DFT results

Within PET-OMAD-S (machine-learned potential), Zn3Cd2In2S8 in F222 is found to have a transverse acoustic velocity v_T in polycrystalline form of 2.210 km s⁻¹ and a Debye temperature Θ_D from the average sound velocity of 260.4 K.
ordered BaAl₀.₅Ga₁.₅Te₄ in P-42m was studied in PET-OMAD-S (machine-learned potential), where its transverse acoustic velocity v_T in polycrystalline form equals 1.592 km s⁻¹ and its Debye temperature Θ_D from the average sound velocity equals 163.2 K.
ordered Sn₀.₅Si₀.₅SSe in C2 was studied in r2SCAN, where its transverse acoustic velocity v_T in polycrystalline form equals 1.859 km s⁻¹ and its Debye temperature Θ_D from the average sound velocity equals 203.2 K.
Within PBEsol, ZrTa2TiSi2 in Cm is found to have a transverse acoustic velocity v_T in polycrystalline form of 3.570 km s⁻¹ and a Debye temperature Θ_D from the average sound velocity of 464.1 K.
ZnAl₂O₄ in Cmcm was studied in PBEsol, where its transverse acoustic velocity v_T in polycrystalline form equals 3.786 km s⁻¹ and its Debye temperature Θ_D from the average sound velocity equals 616.7 K.
ScMnFe₃Co in R3m was studied in MACE-MPA-0 (machine-learned potential), where its transverse acoustic velocity v_T in polycrystalline form equals 3.014 km s⁻¹ and its Debye temperature Θ_D from the average sound velocity equals 420.8 K.
Within PBEsol, Ba₂Mg₃O₅ in Immm is found to have a transverse acoustic velocity v_T in polycrystalline form of 3.423 km s⁻¹ and a Debye temperature Θ_D from the average sound velocity of 469.3 K.
HgP2 in Pna21 was studied in PBEsol, where its transverse acoustic velocity v_T in polycrystalline form equals 2.244 km s⁻¹ and its Debye temperature Θ_D from the average sound velocity equals 263.4 K.
CsLiAgCl2I in P21 was studied in PET-MAD-S 1.6 (machine-learned potential), where its transverse acoustic velocity v_T in polycrystalline form equals 1.021 km s⁻¹ and its Debye temperature Θ_D from the average sound velocity equals 106.3 K.
Within PBEsol, BiAsTe3 in P21/m is found to have a transverse acoustic velocity v_T in polycrystalline form of 1.387 km s⁻¹ and a Debye temperature Θ_D from the average sound velocity of 145.3 K.
GaPSSe3 in P1 was studied in PBEsol, where its transverse acoustic velocity v_T in polycrystalline form equals 1.879 km s⁻¹ and its Debye temperature Θ_D from the average sound velocity equals 213.0 K.
LaY2Cu3O6 in C2/m was studied in PBEsol, where its transverse acoustic velocity v_T in polycrystalline form equals 2.470 km s⁻¹ and its Debye temperature Θ_D from the average sound velocity equals 330.1 K.
Ta4Nb4NiPd3 in I4mm was studied in MACE-MPA-0 (machine-learned potential), where its transverse acoustic velocity v_T in polycrystalline form equals 2.357 km s⁻¹ and its Debye temperature Θ_D from the average sound velocity equals 308.2 K.
Within PET-OMAD-S (machine-learned potential), LiAgGa₂Te₄ in I-4 is found to have a transverse acoustic velocity v_T in polycrystalline form of 1.687 km s⁻¹ and a Debye temperature Θ_D from the average sound velocity of 181.8 K.
Fe4Ga3Ge in P4/mmm was studied in PBEsol, where its transverse acoustic velocity v_T in polycrystalline form equals 3.221 km s⁻¹ and its Debye temperature Θ_D from the average sound velocity equals 473.4 K.
ordered Ba₂Sn₀.₅Ge₀.₅Se₀.₅S₃.₅ in P1 was studied in MACE-MPA-0+D3(BJ) (machine-learned potential), where its transverse acoustic velocity v_T in polycrystalline form equals 1.770 km s⁻¹ and its Debye temperature Θ_D from the average sound velocity equals 192.9 K.
Tb₂MnCo₃Si₄ in C222 was studied in PET-OMat-S (machine-learned potential), where its transverse acoustic velocity v_T in polycrystalline form equals 3.354 km s⁻¹ and its Debye temperature Θ_D from the average sound velocity equals 450.4 K.
Within LDA, In4GaP5 in I-4 is found to have a transverse acoustic velocity v_T in polycrystalline form of 2.806 km s⁻¹ and a Debye temperature Θ_D from the average sound velocity of 323.9 K.
Within PBEsol, YInSe₃ in P2₁/m is found to have a transverse acoustic velocity v_T in polycrystalline form of 1.397 km s⁻¹ and a Debye temperature Θ_D from the average sound velocity of 151.0 K.
Within PET-MAD-S 1.6+D3(BJ) (machine-learned potential), AgCuGa₂Te₃S in Cm is found to have a transverse acoustic velocity v_T in polycrystalline form of 1.912 km s⁻¹ and a Debye temperature Θ_D from the average sound velocity of 215.3 K.
SrZnSb in C2/m was studied in PBEsol, where its transverse acoustic velocity v_T in polycrystalline form equals 1.910 km s⁻¹ and its Debye temperature Θ_D from the average sound velocity equals 207.8 K.
NaLiCu2S2 in Imm2 was studied in PET-OMat-S+D3(BJ) (machine-learned potential), where its transverse acoustic velocity v_T in polycrystalline form equals 2.789 km s⁻¹ and its Debye temperature Θ_D from the average sound velocity equals 373.2 K.
Within PBEsol, ordered Fe₃Sn₀.₅Si₀.₅ in P4/mmm is found to have a transverse acoustic velocity v_T in polycrystalline form of 2.994 km s⁻¹ and a Debye temperature Θ_D from the average sound velocity of 439.7 K.
CoPd₅ in P-62m was studied in PBEsol, where its transverse acoustic velocity v_T in polycrystalline form equals 2.267 km s⁻¹ and its Debye temperature Θ_D from the average sound velocity equals 314.9 K.